We ran r²SCAN on Y₂AuAl (Fm3̄m) and found that its ρ is 7.03 g/cm³, its E_compound − E_competing phases is 97 meV per atom, its cohesion energy is 4.44 eV atom⁻¹ and its density of states at the Fermi energy is 0.53 per eV per atom.
We ran r²SCAN on ThPtP (P6̄m2) and found that its ρ is 12.40 g/cm³, its E_compound − E_competing phases is -33 meV per atom, its cohesion energy is 6.48 eV atom⁻¹ and its density of states at the Fermi energy is 0.68 per eV per atom.
When Li₄ScPd₃ (Immm) is calculated with r²SCAN, the ρ is 5.37 g/cm³, the E_compound − E_competing phases is 16 meV per atom, the cohesion energy is 3.32 eV atom⁻¹ and the density of states at the Fermi energy is 0.31 per eV per atom.
We ran r²SCAN on ThMnCo₄ (P6̄m2) and found that its ρ is 9.82 g/cm³, its E_compound − E_competing phases is 45 meV per atom and its cohesion energy is 4.75 eV atom⁻¹.